Computed values

| compound | symmetry | system | theory | remark | result |
|---|---|---|---|---|---|
| Rb2GeCl4 | Pnma | (111) surface | r2SCAN+rVV10 | - | surface energy σ 0.28 J/m^2 |
| Si15O8N14 | Cmc21 | (100) surface | r2SCAN | may be polar | surface energy σ 3.55 J/m^2 |
| (COS)3(CO2)14 | P1 | - | r2SCAN+rVV10 | - | shear modulus 3 GPa; E-modulus 9 GPa |
| Cd₁₅PdTe₁₅(010) surface | Pmn2₁, orthorhombic | - | r2SCAN | - | surface energy σ 0.23 J/m^2 |